Calculated properties

We ran the study of adsorption in HSE06 (starting from r2SCAN+rVV10's structures) on the (001) surface plane of stannite copper magnesium tin sulfide and found that its hydrogen adsorption energy calculated with the HSE06 hybrid functional is 1.05 eV.
We ran the study of adsorption in HSE06 (starting from r2SCAN's structures) on the (110) surface plane of Cu$_{3}$AsS$_{4}$ (#31) (remark: at this coverage) and found that its hydrogen adsorption energy calculated with the HSE06 hybrid functional is 0.39 eV.
We ran the study of adsorption in HSE06 (starting from r2SCAN's structures) on the (001) surface plane of AgHg$_{2}$AlS$_{4}$ (#121) and found that its hydrogen adsorption energy calculated with the HSE06 hybrid functional is 0.87 eV.
When the (111) surface plane of Ca$_{2}$Pt$_{6}$B (#225) is calculated with the study of adsorption in HSE06 (starting from r2SCAN's structures), the hydrogen adsorption energy calculated with the HSE06 hybrid functional is -1.037 eV, the E$_{ads}$ of CO (HSE06) is -2.13 eV and the HSE06 adsorption energy of H relative to that of CO is 1.10 eV.